Simulation summary

DFT (r2SCAN) run on Ga2InLuO6 [#164] finished: lowest zone-centre optic mode frequency (negative when imaginary) = 80.47 cm-1
SevenNet-l3i5 (machine-learned potential) run on SnTi3 [#221], -1.5% uniaxial strain along [001] finished: lowest zone-centre optic mode frequency (negative when imaginary) = 98.77 cm-1
PBE+D3(BJ) run on 1T-HfSe2 [P-3m1], +1.5% biaxial strain in the (0001) plane finished: lowest zone-centre optic mode frequency (negative when imaginary) = 96.93 cm-1
DFT (PBEsol) run on Ga2IrLi [#225] finished: lowest zone-centre optic mode frequency (negative when imaginary) = 149.1 cm-1
DFT (PBE) run on HfO4Si [#216], -2.25% biaxial strain in the (001) plane finished: lowest zone-centre optic mode frequency (negative when imaginary) = -53.48 cm-1, mean high-frequency relative permittivity = 2.235, orientationally averaged refractive index in the long-wavelength limit = 1.495, double refraction (ne − no) = 0.027 [experiment: unstrained HfO4Si (phase not stated): electronic permittivity 3.8]
MACE-MPA-0 (machine-learned potential) run on B2PN, sheet, +1.5% biaxial strain in its plane (remark: doubtful: it relaxed to a cell whose proportions differ from the given one's by over 8%) finished: lowest zone-centre optic mode frequency (negative when imaginary) = 113.5 cm-1
EAM (force field) run on AgTi2 [#139], +3% uniaxial strain along [110] finished: lowest zone-centre optic mode frequency (negative when imaginary) = 102.3 cm-1
DFT (PBEsol) run on rutile O2Ti [#136], -1% biaxial strain in the (001) plane finished: lowest zone-centre optic mode frequency (negative when imaginary) = 92.20 cm-1
PET-MAD-S 1.6 (machine-learned potential) run on NbSn2Tl [#186] finished: lowest zone-centre optic mode frequency (negative when imaginary) = -40.17 cm-1
PET-OMat-S (machine-learned potential) run on ZrWMo2Si4 [Pmm2] finished: lowest zone-centre optic mode frequency (negative when imaginary) = 56.17 cm-1
DFT (PBEsol) run on ordered HgTe0.5S0.5 [#115], on the lattice of Cd2TeS finished: lowest zone-centre optic mode frequency (negative when imaginary) = 13.72 cm-1
DFT (PBEsol) run on ZrGeO4 [Cmmm], +2% uniaxial strain along [100] finished: lowest zone-centre optic mode frequency (negative when imaginary) = 136.9 cm-1
PET-OMat-S (machine-learned potential) run on CdMnO4Zn2 [#156] finished: lowest zone-centre optic mode frequency (negative when imaginary) = 49.95 cm-1
MACE-MPA-0 (machine-learned potential) run on AlHfN [#157] finished: lowest zone-centre optic mode frequency (negative when imaginary) = 58.51 cm-1
SevenNet-l3i5 (machine-learned potential) run on AsBaCa [#139] finished: lowest zone-centre optic mode frequency (negative when imaginary) = -40.78 cm-1
DFT (PBEsol) run on AlSnTe2 [#123] finished: lowest zone-centre optic mode frequency (negative when imaginary) = 45.20 cm-1
DFT (PBEsol) run on KPbCl3 [Pm-3m] finished: lowest zone-centre optic mode frequency (negative when imaginary) = -67.73 cm-1
DFT (PBE) run on BrKO3 [#160], -2% biaxial strain in the (0001) plane finished: lowest zone-centre optic mode frequency (negative when imaginary) = 67.14 cm-1, mean high-frequency relative permittivity = 2.753, orientationally averaged refractive index in the long-wavelength limit = 1.659, double refraction (ne − no) = -0.137 [experiment: unstrained BrKO3 (rhombohedral, R3m): refractive index 1.54 (single crystal, at 589 nm, along c)]
DFT (PBE) run on In2NAs [R3m], -1% biaxial strain in the (0001) plane finished: lowest zone-centre optic mode frequency (negative when imaginary) = 52.83 cm-1
PET-OMat-S (machine-learned potential) run on Fe3O6Sb [#146] finished: lowest zone-centre optic mode frequency (negative when imaginary) = 138.0 cm-1
DFT (PBE) run on wurtzite CdTe [#186] finished: lowest zone-centre optic mode frequency (negative when imaginary) = 25.96 cm-1
DFT (PBEsol) run on Mg2Pt [#225] finished: lowest zone-centre optic mode frequency (negative when imaginary) = 202.6 cm-1
PET-MAD-S 1.6 (machine-learned potential) run on ordered GaAs0.2Sb0.8 [#160] finished: lowest zone-centre optic mode frequency (negative when imaginary) = 35.57 cm-1
MACE-MPA-0 (machine-learned potential) run on BiHf2KS6 [#123] finished: lowest zone-centre optic mode frequency (negative when imaginary) = -110.6 cm-1
DFT (LDA) run on ordered Mg0.5Zn0.5 [#187], +1.5% biaxial strain in the (0001) plane, other dimensions held finished: lowest zone-centre optic mode frequency (negative when imaginary) = 140.5 cm-1
PET-OMAD-S (machine-learned potential) run on Cd3Ag3AsP2 [P-6] finished: lowest zone-centre optic mode frequency (negative when imaginary) = -80.33 cm-1
DFT (r2SCAN) run on L12 Co3Pt finished: lowest zone-centre optic mode frequency (negative when imaginary) = 116.7 cm-1
WC run on OSSn [#129] finished: lowest zone-centre optic mode frequency (negative when imaginary) = -52.18 cm-1
DFT (PBEsol) run on AgI2Rb [#164] finished: lowest zone-centre optic mode frequency (negative when imaginary) = 48.33 cm-1
PET-OMat-S (machine-learned potential) run on MnAg3 [Cmmm] (remark: not the ground state) finished: lowest zone-centre optic mode frequency (negative when imaginary) = 57.20 cm-1
DFT (PBE) run on B20 CoSi finished: lowest zone-centre optic mode frequency (negative when imaginary) = 187.9 cm-1
DFT (PBE) run on beta-NiZn [#221], -2.4% uniaxial strain along [001] finished: lowest zone-centre optic mode frequency (negative when imaginary) = 231.1 cm-1